Simulation summary

Within r2SCAN meta-GGA, MnAu₂Ag₆ (space group P1̄, no. 2) is found to have a volume of 17.2 Å³/atom.